{"compound": "ordered Sn0.1Si0.9", "space_group": "Cm", "system": "neutral tin on the silicon site (Sn_{Si}) (site 6 of 9), cell size N_atoms = 30", "method": "HSEsol", "theoretical largest energy gap near the Fermi level [eV]": 0.431, "theoretical ε(lowest unoccupied) − ε(highest occupied) [eV]": 0.431}
{"compound": "WIrO4", "space_group": "Cmmm", "system": "neutral hydrogen in an interstitial position (H_{i}), cell size N_atoms = 24", "method": "PBEsol", "DOS near E_F (about ±0.4 eV) [states/eV per atom]": 0.273}
{"compound": "TiW2", "space_group": "Cmmm", "system": "(010) surface, 6.7 Å film", "method": "rev-vdW-DF2", "WF [eV]": 4.78}
{"compound": "rocksalt yttrium monophosphide", "system": "zirconium incorporated on the yttrium sublattice (Zr_{Y}), doped with 6.25% zirconium", "method": "PBEsol", "DOS near E_F (about ±0.4 eV) [states/eV per atom]": 0.138}
{"compound": "tantalum(IV) sulfide (TaS2)", "space_group": "R-3m", "method": "RPBE", "remark": "doubtful: it includes the strain energy of another functional's geometry", "ΔH_f [eV/atom]": -1.00, "measured": "TaS2 (phase not stated): formation enthalpy = -354 kJ/mol (298.15 K)"}
{"compound": "ZrGeSi (001) surface", "space_group": "C2/c", "system": "d_slab = 4.5 Å", "method": "PBE", "WF [eV]": 3.61}
{"compound": "MgGeP2", "space_group": "I-42d", "system": "(110) surface, 8.2 Å film", "method": "HSE06@PBE", "ionisation energy [eV]": 5.90}
{"compound": "LaIrNiAs2 (100) surface", "space_group": "P4/nmm", "system": "d_slab = 4.4 Å", "method": "PBE", "WF [eV]": 3.78}